Simulation summary

amorphous TiO2 with 4.1 OH per nm², reaction O-H* + TiCl4 → O-TiCl3* + HCl at a full inhibitor layer of acetic acid (bound by AcOH + OH* → C2H3O2* + H2O; 4.1 per nm²), less one molecule per cell,, 1.46 nm² cell by ωB97M-V//r2SCAN+rVV10 (remark: not checked against measurements; one patch of a glass that a learned potential made) => transition-state energy (relative to the separated reactants) -0.37 eV, activation barrier (from the adsorbed state) 0.46 eV, shift of the transition-state energy by the inhibitor (inhibited less uninhibited surface, each at its best site) 0.61 eV, reaction energy (from the separated reactants to the adsorbed products) -0.91 eV, reaction energy (from the separated reactants to the separated products) -0.60 eV
CH$_{3}$CCHC(CH$_{2}$)O adsorbed on the Ni/Si termination of NiSi(111) by rev-vdW-DF2 (remark: this method missed its lab check) => formation energy (against CH4(g), H2O(g) and H2(g)) 4.04 eV
P segregant at the N-terminated Rh(111)/WC-type TaN(0001) coincidence interface, optimal segregation site, A = 1.00 nm² per solute, coincidence lattice of 16:13 surface meshes, azimuthal rotation 13.9°, TaN strained by 1.5% and 1.5% by r²SCAN (remark: an idealized interface, with no sites tried inside the TaN) => shortest P-Rh distance from the solute 2.27 Å, shortest P-N distance from the solute 2.86 Å, Bader charge of the P solute 0.20 e, Voronoi volume of the P solute 12.5 Å³
a-InGaZnO (In:Ga:Zn = 2:1:1), O atom (bonded to 1 In and 2 Ga at 1.82 to 2.19 Å), quenched, defect-free, sample ID 4 by HSE06 on r2SCAN geometries (remark: such values missed their lab check; a learned potential made the glass) => quadrupole coupling C_Q of ¹⁷O 4.38 MHz